Computed values

DFT (r2SCAN) predicts that an O atom (bonded to 2 In and 1 Ga; 3.71 Å from the defect) at an O vacancy (charge +2; the missing O was bonded to 2 In and 1 Ga; nearest metals In at 2.6 Å, In at 2.6 Å, Zn at 2.8 Å, In at 2.9 Å and Ga at 3.1 Å) in non-crystalline InGaZnO4 formed by cooling at 270 kelvin per picosecond (remark: not checked against measurements; a learned potential made the glass; without the cell's charged background, about 0.2 eV higher per unit of positive charge; with the core hole its sign may differ) has an initial-state O 1s binding-energy shift (relative to its element's mean in the defect-free film) of -0.04 eV and an initial-state O 1s binding-energy shift (relative to the same atom without the defect) of 0.22 eV.